O vacancy with added H near the interface of monoclinic HfO2(001) on amorphous SiO2, 2.5 Å into the monoclinic HfO2 from interface 1 | r2SCAN (remark: one site in one model; the passivant doesn't stay bonded at the defect; its depth differs with its charge; not checked against measurements) | binding energy (positive if bound) relative to interstitial H 4.7 Å into the monoclinic HfO2 (Fermi level at the VBM of monoclinic HfO2): 0.48 eV
monoclinic ZrO2, (Ga_Zr–Hf_Zr) defect complex, charge 0, spin 1/2, about C1 symmetry, nucleus: O with 3 Zr at 2.03 to 2.18 Å, 2.93 Å from the atom with the most spin | HSE06 (remark: a lower, rearranged state exists) | ¹⁷O principal hyperfine coupling constant (smallest in magnitude): 0.18 MHz | ¹⁷O principal hyperfine coupling constant (middle by magnitude): 0.48 MHz | oxygen-17 hyperfine interaction tensor eigenvalue farthest from zero: -12.8 MHz | core contribution to the ¹⁷O Fermi contact term: 3.57 MHz
cubic In2O3, (Ga_In–V_In) defect complex, on the In site with 6 O neighbours at a mean 2.19 Å and the In site with 6 O neighbours at a mean 2.19 Å, net spin 3 μB at charge +2 and 2 μB at charge +1 | HISS (remark: the same atoms are lower as another defect; the host also self-traps holes; such values missed their lab check) | E_opt (vertical), hole photoionization to the valence band from charge +2: 2.37 eV
sinoite (Si2N2O), diffusion of interstitial Sb, path: the lowest for long-range travel along one line, charge -1 | r2SCAN (remark: not checked against measurements) | E_m: 0.84 eV
WCl5 adsorbed on bare monoclinic HfO2(001), coverage 0.95 per nm², intact | r2SCAN+rVV10 (remark: the surface is metastable, as it has a lower form; at best metastable, as a reacted form is lower in r2SCAN+rVV10) | minimum Cl-Hf distance between adsorbate Cl and surface Hf: 2.77 Å | minimum W-O distance between adsorbate W and surface O: 1.81 Å | largest W-Cl bond length change upon adsorption: 0.289 Å
initially clean W(110) surface with H at a coverage of 4.7 × 10¹⁴ cm⁻², recoil ejection of WH from the surface, kick along the outward normal to the group WH as a whole with ligands that it shared with its neighbours, which has 10 W-W, 1 W-H and 2 H-W bonds to the surface and whose W lies 1.11 Å below the highest atom, 0.85 nm² cell at 0 K | r2SCAN molecular dynamics (remark: not checked against measurements) | outward kinetic energy of escaped tungsten (estimated, 11.4 eV recoil): 0.28 eV | outward kinetic energy of escaped tungsten (estimated, 15.36 eV recoil): 4.40 eV
reaction HMe-amd* → Me-amd* + H* on Al/Cu-terminated θ-CuAl2(101), HMe-amd: N,N'-dimethylacetamidine, Me-amd: N,N'-dimethylacetamidinate | rev-vdW-DF2 (remark: not checked against measurements) | ΔE_r (each adsorbed species calculated separately): -0.45 eV
isolated Ir adatom on strained Co(0001) (in-plane ε_xx = ε_yy = −1.5%) | transition-state theory on r2SCAN+rVV10 with RPBE's prefactor (remark: not checked against measurements; only a scale, as the barrier is under 3 kT) | hopping rate per path in the easiest direction at 25 °C: 3.9e+11 s⁻¹
reaction Ta((CH3)3CN)(N(CH3)2)2(NH3)* → Ta((CH3)3CN)(N(CH3)2)2(NH2)* + H* on N-terminated ε-TaN(10-11) | harmonic transition-state theory on r2SCAN+rVV10//rev-vdW-DF2 (remark: the same calculation in rev-vdW-DF2 missed its lab check on barriers) | log₁₀(k_−1/s⁻¹), reverse step, per site with θ = 1 for each reacting adsorbate, T = 300 °C: -7.4
NbC (No. 225), vacancy-assisted K migration, on Nb's site, paired with a vacancy of Nb, rich limits set by the pure elements or spontaneous vacancies, ignoring other compounds | optB86b-vdW on r2SCAN geometries (remark: the same calculation in r2SCAN missed its lab check; may not be converged with the cell's size; an upper bound; diffusion in real samples may be far faster) | E_a for diffusion, equilibrium c_v, Nb-rich: 7.18 eV | E_a for diffusion, equilibrium c_v, C-rich: 7.05 eV
amorphous multicomponent oxide with In, Ga and Zn cations in a mole ratio of 1:3:6, Ga atom (bonded to 4 O; 3.97 Å from the defect) at an O vacancy (charge +2; the missing O was bonded to 4 Zn; nearest metals Zn at 2.4 Å, Zn at 2.8 Å, Zn at 3.0 Å, Zn at 3.1 Å and Ga at 3.6 Å) | LAK on r2SCAN geometries (remark: such values missed their lab check; a learned potential made the glass; includes a lasting rearrangement of the glass; the sign means little, as η is near 1) | ⁷¹Ga C_Q: 9.1 MHz
bare Cu(111), surface Cu atom (bonded to 9 Cu, and to Mo of the adsorbate; 0.1 Å below the adsorbate-free surface's top heavy atom; Cu-Cu 2.42 to 2.58 Å, Cu-adsorbate Mo 2.39 Å) beside the adsorbed product of the step MoO2Cl2 → MoOCl2* + O*, coverage 1.14 per nm² | RPBE ΔSCF on r2SCAN+rVV10 geometries (remark: its lab check passed, but had no case like this; not fully relaxed in its magnetic state; the product may have lower forms) | Cu 2p3/2 core-level binding energy relative to E_F (calibrated against one experimental peak): 933.00 eV | E_B(Cu 2p3/2) − E_B(substrate Cu 2p3/2): 0.19 eV
single MoS2 sheet, one impact of a neutral 25 eV Kr atom, incident along the normal, on a line that passes 1.44 Å from S at the top and 1.89 Å from S at the top, slab at 0 K, depths below the host's highest atom, negative above it | r2SCAN molecular dynamics (remark: one trajectory, not a mean) | instantaneous slab kinetic energy (t = 395.8 fs): 5.62 eV
GaN, (Li_Ga–Sn_Ga) defect complex, charge 0, spin 1/2, about C1 symmetry, nucleus: Ga with 4 N at 1.92 to 1.95 Å, 1.95 Å from the atom with the most spin | r2SCAN on HSE06 geometries | ⁶⁹Ga quadrupole coupling constant: 12.6 MHz | ∫(ρ↑ − ρ↓) dV over the atom's Voronoi cell: -0.005 electrons
Pd2Si (P-62m), Co on Pd's site, the lowest of the inequivalent sites | RPBE on r2SCAN geometries (remark: not checked against measurements) | Co impurity formation energy, referenced to bulk Co and bulk Pd: 0.70 eV
decomposition of surface-bound SiHCl3 to surface-bound SiHCl2 and Cl on Si-terminated PtSi(011) (b < a < c) bearing an Si precoverage of 15.8 per nm², 1.58 nm² cell | RPBE//rev-vdW-DF2 (remark: the search may have missed a lower arrangement of the layer; the saddle is mainly another motion than the bond's breaking; the clean surface's value is doubtful; it binds differently on the clean surface) | change in transition-state energy from the clean surface, with both energies relative to the gas: 0.10 eV
GaAlSb2 (P-4m2), Cu on Ga's site, an ordered alloy | DD-RSH-CAM (remark: spin-orbit coupling matters here, and is left out; may be too deep; less sure for a partly filled d or f shell; a charge may not be stable; this method missed its lab check) | ε(-1/-2) − E_v: 0.49 eV | E_c − ε(-1/-2): 0.67 eV
antipolar orthorhombic (Pbca) ZrO2 with Al on 3.12% of the cation sites and Cl on 1.56% of the anion sites, stress-free, one quasi-random Zr31AlO63Cl cell | HSE06 on r2SCAN+rVV10 geometries (remark: not checked against measurements) | calculated VBM–CBM gap (counting any defect levels): 5.14 eV
amorphous GaZnO_x (Ga/Zn = 1/1), O atom (bonded to 2 Ga and 1 Zn; 3.97 Å from the defect) at an O vacancy (charge +2; the missing O was bonded to 3 Ga; nearest metals Ga at 1.8 Å, Ga at 1.8 Å, Ga at 2.3 Å, Zn at 3.3 Å and Zn at 3.4 Å) | HSE06 on r2SCAN geometries (remark: such values missed their lab check; a learned potential made the glass; includes a lasting rearrangement of the glass) | electric quadrupole coupling constant C_Q of the O-17 nucleus: 4.72 MHz
amorphous multicomponent oxide with In, Ga and Zn cations in a mole ratio of 3:2:1, O atom (neighbours Ga at 1.87 Å (which has 5 O), In at 2.11 Å (6 O), In at 2.12 Å (6 O)), defect-free, quenched sample 7, 1 eV broadening, energy scale calibrated to ZnO's measured peak | LAK with a full core hole on r2SCAN geometries (remark: such values missed their lab check; a learned potential made the glass) | photon energy at which the O K-edge absorption cross section first reaches 0.25 Mb: 531.95 eV | normalized first moment of the O K-edge XAS spectrum over 528–548 eV: 538.42 eV | 1st peak energy in O K-XANES (of 2 peaks): 534.3 eV | O K-edge NEXAFS peak energy (2nd peak out of 2): 538.3 eV
the aqueous cleavage of the Si-Si bond of Si(OH)3-Si(SiH3)2GeH3 (a cluster model of SiGe) by HF, 3 further explicit waters, etchant at 1 mol/L, associative path | PBE0-D3(BJ)/SMD//B3LYP-D4 (remark: this method missed its lab check) | free energy of the pre-reaction complex with respect to the isolated reactants at 25 °C: 13.1 kJ mol⁻¹ | ΔG_TS1 relative to the sum of the isolated reactants (Si–F bond making, T = 25 °C): 50.6 kJ mol⁻¹ | free energy of intermediate 1 (adduct) at 25 °C with respect to the separated reactants: 36.7 kJ mol⁻¹ | ΔG‡ of TS2 (Si–Si scission, 25 °C) measured from the separated reactants: 49.3 kJ mol⁻¹ | free energy of intermediate 2, with the bond cleaved and a new group on the centre, relative to the isolated reactants at 25 °C: 30.6 kJ mol⁻¹ | Gibbs free energy of the product complex relative to the separated reactants at 25 °C: -82.0 kJ mol⁻¹
elementary step TiI4(ads) + SiI3(ads) → TiI3(ads) + SiI4(ads) on Si-terminated C49 TiSi2(021) (a < c < b axis setting) | r2SCAN+rVV10//rev-vdW-DF2 (remark: this method puts whole depositions too far uphill; the surface itself rearranges; an adsorbate has partly split) | ΔE_r (each adsorbed species calculated separately): 1.36 eV
amorphous InZnO_x (In/Zn = 2/1), Zn atom (neighbours O at 1.91, 1.92 and 2.02 Å; H at 1.74 Å; nearest metal In at 3.12 Å; 1.74 Å from the defect) at an O vacancy with one H 3.8 Å away (charge -1; as H on metal; the missing O was bonded to 3 In and 1 Zn; the metals nearest to the vacant site are Zn at 1.8 Å, In at 1.8 Å, In at 2.2 Å, Zn at 2.9 Å and In at 3.2 Å) | HSE06 on r2SCAN geometries (remark: such values missed their lab check; a learned potential made the glass; it may ionize in a larger cell; metals trap two of the electrons, and in HSE06 such forms are almost never as stable as charge +1) | C_Q (e²qQ/h) of ⁶⁷Zn: -20.3 MHz | quadrupolar asymmetry parameter η_Q: 0.68
InGaZnO4 (amorphous), hydroxyl's O at interstitial H (charge +1) | LAK with a full core hole on r2SCAN geometries (remark: such values missed their lab check; a learned potential made the glass; some sites aren't minima in HSE06; some sites include a lasting rearrangement of the glass) | mean O K-edge leading-edge position at 0.25 Mb for the 12 sites with 1 In and 2 Zn in the first coordination shell (1 eV broadening, calibrated to the experimental ZnO peak position): 533.71 eV | E_centroid (O K-edge XAS, 528–548 eV, 1 eV broadening, calibrated to expt. ZnO peak, avg. of 66 sites): 539.41 eV | O K-edge XANES centroid energy (min. of 66 sites, range 528–548 eV, broadening 1 eV, calibrated to the expt. ZnO peak): 538.92 eV | normalized first moment of the O K-edge XAS over 528–548 eV (1 eV broadening, energy axis aligned to the experimental ZnO peak, highest of 66 sites): 540.10 eV | 1σ width of the distribution of O K-edge spectral centroids over 66 absorbing sites: 0.24 eV